Calculated properties

Within PET-MAD-S 1.6 (machine-learned potential), a neutral Si-on-Ir antisite in YIr2Si2 (I4/mmm) (25-atom cell, from the pure elements) is found to have a defect formation energy of 2.56 eV.
A neutral Rh vacancy (V_{Rh}) in corundum-type Rh2O3 (40-atom cell, O-rich) was studied in PBE, where its defect formation energy equals -0.71 eV.
Within PBEsol, a neutral O vacancy (V_{O}) (next to 1 Ga and 3 In) in Al1 Ga1 In2 O6 (P-6m2, #187) (30-atom cell, from the pure elements) is found to have a defect formation energy of 4.45 eV.
A neutral O vacancy (site 3 of 4) in HfSn2GeO8 (Cmm2) (24-atom cell, from the pure elements) was studied in SevenNet-0 (machine-learned potential), where its defect formation energy equals 3.91 eV.
Within EDIP (force field), a neutral Si self-interstitial (Si_{i}) in Si (R-3m, #166) (under +1% of biaxial strain in the (111) plane, 32-atom cell, from the pure elements) is found to have a defect formation energy of 3.85 eV.
Within LDA, neutral Li in an interstitial position (Li_{i}) in Ga2 N3 Sc1 (P3m1, #156) (48-atom cell, from the pure elements) is found to have a defect formation energy of 1.41 eV.
Within PBEsol, a neutral Pt antisite on the Ir site (Pt_{Ir}) in Ir1 Pt1 Si2 (P2_1/m, #11) (32-atom cell, from the pure elements) is found to have a defect formation energy of 0.09 eV.
A neutral Cr self-interstitial (Cr_{i}) in Cr1 F3 (R-3c, #167) (32-atom cell, F-rich) was studied in LDA (remark: doubtful: it includes the strain energy of another functional's geometry), where its defect formation energy equals 14.14 eV.